Formula; Space group; Method; Net magnetic moment [μB/atom]
ScPd2Be2; I4/mmm; DFT (PBEsol); 0.00